According to PBEsol ΔSCF on HSE06 geometries, a Ga atom (bonded to 3 N at 1.99 to 2.00 Å; 0.0 Å from the defect's centre; 0.7 Å into the GaN from the interface at the Ga face (0001) of GaN) at a Ga dangling bond (backed by three N) (charge 0; spin moment 1 μB; 0.7 Å into the GaN from the interface at the Ga face (0001) of GaN) in a stack of HfO2 on (0001)-oriented GaN (remark: atoms' shifts narrowly missed their lab check; one small model of the interface) has an initial-state part of the Ga 2p shift (relative to the mean line inside the GaN without the defect) of -0.07 eV and a final-state (screening) part of the Ga 2p shift (relative to the mean line inside the GaN without the defect) of -0.13 eV.
According to PBEsol ΔSCF on HSE06 geometries, a Ga atom (bonded to 3 N at 1.98 to 2.02 Å; 3.0 Å from the defect's centre; 0.6 Å into the GaN from the interface at the Ga face (0001) of GaN) at an O vacancy with added F (charge 0; spin moment 1 μB; 1.0 Å into the amorphous SiO2 from the interface at the Ga face (0001) of GaN) in a stack of SiO2 on the polar faces of GaN (remark: atoms' shifts narrowly missed their lab check; one small model of the interface) has an initial-state part of the Ga 2p shift (relative to the mean line inside the GaN without the defect) of -0.14 eV and a final-state (screening) part of the Ga 2p shift (relative to the mean line inside the GaN without the defect) of -0.08 eV.